[HSE06 on r2SCAN+rVV10 geometries] vacancy-compensated Ba-doped Pca2₁ Hf₀.₅Zr₀.₅O₂, Ba on 3.12% of cation sites and vacancies on 1.56% of O sites, unstressed, one Zr₁₆Hf₁₅BaO₆₃ SQS, uniform polarization inversion, SA-type oxygen displacement across the cation planes, Pbcm structure on the path (remark: not checked against measurements): switching barrier = 170.8 meV per formula unit
[r2SCAN+rVV10] w-ZnO:Cd with Cd at 8.33% of cation sites, zero external stress, single Zn₄₄Cd₄O₄₈ SQS cell, lowest-lying free (unconstrained) switching path found, 48-f.u. cell (remark: not checked against measurements): switching barrier = 62.6 meV per formula unit